Simulation summary

With PBE, we obtain for Li3As (P6_3/mmc) (remark: without LO-TO splitting) a highest zone-center phonon frequency of 456 cm-1.